DFT results

clean (101) facet of anatase-phase TiO₂, ordered monolayer of the alcohol C10H5F17O (R-OH → RO* + H*, R = 1H,1H,2H,2H-perfluorodecyl, H* on a surface anion) by rev-vdW-DF2 (remark: not checked against measurements; a small difference, which magnifies errors; at one density or more, protons moved, so the layer isn't quite the equation's product) → reaction energy per added molecule (on going from 2.07 to 2.58 per nm², negative if favourable) -2.1 eV, reaction energy per added molecule (on going from 2.58 to 3.45 per nm², negative if favourable) -1.5 eV
bare W(110), ordered monolayer of the thiol C18H38S (R-SH → RS* + ½ H2, R = octadecyl) by r²SCAN+rVV10 on rev-vdW-DF2 geometries (remark: not checked against measurements; a small difference, which magnifies errors) → reaction energy per added molecule (on going from 3.54 to 4.04 per nm², negative if favourable) -3.8 eV, reaction energy per added molecule (on going from 4.04 to 4.72 per nm², negative if favourable) -4.2 eV
bare Pt(111), ordered monolayer of the phosphonic acid C12H27O3P (R-PO(OH)2 → RPO3H* + ½ H2, R = dodecyl) by optB88-vdW on rev-vdW-DF2 geometries (remark: not checked against measurements; a small difference, which magnifies errors; at one density or more, includes a rearrangement of the surface) → reaction energy per added molecule (on going from 4.28 to 5.00 per nm², negative if favourable) -2.7 eV
adsorbate-free Al(111) surface, ordered monolayer of the carboxylic acid C12H24O2 (R-COOH → RCOO* + ½ H2, R = undecyl) by r²SCAN+rVV10 on rev-vdW-DF2 geometries (remark: not checked against measurements; a thicker slab binds a little more weakly; a small difference, which magnifies errors) → reaction energy per added molecule (on going from 3.63 to 4.15 per nm², negative if favourable) -2.7 eV, reaction energy per added molecule (on going from 4.15 to 4.84 per nm², negative if favourable) -2.8 eV